Computed values

delafossite AgInO2 (R-3m)
functional: mBEEF
remark: doubtful: it includes the strain energy of another functional's geometry
formation energy: -1.24 eV per atom

Hf4Pd (#139)
functional: r2SCAN
lattice constant a: 3.209 Å
lattice constant c: 19.94 Å
density: 13.26 g/cm³
mean distance to the nearest neighbour: 2.953 Å
mean distance from Pd to its 12 nearest neighbours: 2.983 Å